Computed values

At the PBEsol level, Mg-substituted rocksalt BaO (2 Mg_Ba per 16-f.u. cell) (a single stress-free quasirandom cell with Cm symmetry, pseudocubic lattice constants a ≤ b ≤ c) (remark: not checked against measurements; includes local shifts around the defects) shows an avg. Ba polar shift ∥ a of 0.088 angstrom, an average b-axis polar displacement of barium atoms of 0.088 angstrom and a mean polar off-centring of barium along the c axis of 0.132 angstrom.